Calculated properties

According to DFT (PBEsol), trigonal Al₆BP₈Sc (P3m1, No. 156) (remark: without LO-TO splitting) has a maximum zone-center phonon frequency (no LO-TO splitting) of 682 1/cm.
According to HSE06 hybrid DFT, monoclinic Co₃Ni₃Ru₂Ta₂Ti₂ (Cm, No. 8) (remark: doubtful: it includes the strain energy of another functional's geometry) has an E_form of 0.00 eV per atom.
According to r2SCAN meta-GGA, triclinic CGeSi₆Sn₄ (P1, No. 1) ((010)-plane biaxial strain: -1.5%) has a V/N of 22.0 Å^3/atom.
At the r2SCAN meta-GGA level, Fe3CoPdNi (P4mm) shows a net magnetization of 1.97 μB per atom.
At the r²SCAN+D3(BJ) level, C12H14N4O6Zn (P-1) shows a lowest zone-center optical phonon frequency (negative if imaginary) of 35.73 1/cm.
According to PBEsol+U, monoclinic manganese metagermanate (ferromagnetic (001) sheets with alternating magnetization) (remark: doubtful: it includes the strain energy of another functional's geometry) has a ΔE vs. FM start of -17.89 meV per Mn atom.
At the PET-MAD-S 1.6 (machine-learned potential) level, tetragonal AuPdZn₂ (P4/mmm, No. 123) (remark: doubtful: it relaxed to a cell whose proportions differ from the given one's by over 8%) shows an elastic modulus C44 of 53.71 GPa and a Poisson's ratio (Hill) of 0.418.
At the DFT (PBEsol) level, rhombohedral Fe₃NiS₆ (R-3, No. 148) shows a DOS near EF (about ±0.2 eV) of 0.968 states/eV per atom, a spin polarisation of the electronic states near the Fermi level of -42.85 % and a maximum spin magnetic moment on a single atom of 1.068 μ_B.
According to r2SCAN meta-GGA, rhombohedral HgIn₄P₄Te (R3m, No. 160) has a V/N of 27.4 Å^3/atom.
According to r2SCAN meta-GGA, Ti6TlInN2 (P4/mmm) (remark: doubtful: the average over energy may be far from the value at the Fermi level itself, and can even change the other way) has a DOS near EF (about ±0.2 eV) of 0.987 states/eV per atom.
According to r²SCAN+rVV10, Si3Cr2C2N3 (R3m) (at 16 GPa) has a DOS near EF (about ±0.2 eV) of 0.151 states/eV per atom, a spin polarisation of the electronic states near the Fermi level of -82.20 % and a maximum spin magnetic moment on a single atom of 2.633 μ_B.
At the DFT (PBEsol) level, hexagonal BaNi₂Rh₃ (P6/mmm, No. 191) shows an elastic modulus C33 of 265.3 GPa, an elastic modulus C44 of 74.35 GPa, a Poisson's ratio (Hill) of 0.316, a speed of sound (longitudinal, polycrystalline) of 4.993 km s⁻¹, an aggregate shear-wave velocity VS of 2.592 km s⁻¹ and a θD from the mean sound velocity of 340.4 K.
At the HSE06 hybrid DFT level, tetragonal P₂Pt₂Sr (I4/mmm, No. 139) shows a calculated energy band gap of 0.00 eV.
At the HSE06 hybrid DFT level, Ruddlesden–Popper bilayer strontium ruthenate (I4/mmm, No. 139) (+1.8% shear deformation between [110] and [001]) shows a DOS near EF (about ±0.4 eV) of 0.170 states/eV per atom, a spin polarisation of the electronic states near the Fermi level of -96.72 %, a maximum spin magnetic moment on a single atom of 1.254 μ_B, a ΔE vs. the undeformed cell of 0.924 meV per atom and a shearing stress (τ) of 1.258 GPa.
According to HSE06 hybrid DFT, tetragonal CoGe₈MnPd₂ (I4mm, No. 107) (remark: not the ground state) has a DOS near EF (about ±0.4 eV) of 0.365 states/eV per atom, a spin polarisation of the electronic states near the Fermi level of -0.06 % and a maximum spin magnetic moment on a single atom of 3.746 μ_B.
According to SCAN+rVV10, cubic Co₃NRh (Pm-3m, No. 221) has an E_form of 0.02 eV per atom.
According to r2SCAN meta-GGA, rhombohedral Hf₃Ru₄Zn (R-3m, No. 166) ((0001)-plane biaxial strain: +1%) has a strain component in the direction normal to (0001) of -0.831 %.
At the N12 level, NbMnSb (P4/nmm) shows a V/N of 16.6 Å^3/atom.
According to rev-vdW-DF2, Pb2Bi2S5 (P-3m1) has a V/N of 25.7 Å^3/atom.
At the r²SCAN-L level, orthorhombic NiOZr₃ (Cmcm, No. 63) ((001)-plane biaxial strain: -3%) shows a DOS near EF (about ±0.2 eV) of 0.642 states/eV per atom.
At the PET-OMat-S (machine-learned potential) level, Ca4ZnSn2 (R-3m) shows a lowest zone-center optical phonon frequency (negative if imaginary) of 66.24 1/cm.
At the SevenNet-0+D3(BJ) (machine-learned potential) level, hexagonal ordered Mg₀.₂Hg₀.₈S (P6₃mc, No. 186) shows an isotropic shear modulus μ (Hill approximation) of 11.01 GPa, a Young's modulus (Voigt–Reuss–Hill average) of 30.90 GPa, an energy relative to the P3m1 ordering with 20% unlike pairs of 0.796 meV per atom, a Poisson's ratio (Hill) of 0.404, a speed of sound (longitudinal, polycrystalline) of 3.240 km s⁻¹ and an aggregate shear-wave velocity VS of 1.303 km s⁻¹.
At the DFT (PBEsol) level, orthorhombic Hg₃PbSTe₃ (Pmm2, No. 25) (remark: without LO-TO splitting) shows a maximum zone-center phonon frequency (no LO-TO splitting) of 214 1/cm.
At the r2SCAN meta-GGA level, Ti4VIn3 (I4/mmm) (+1% uniaxial strain along [100]) shows a V/N of 17.9 Å^3/atom.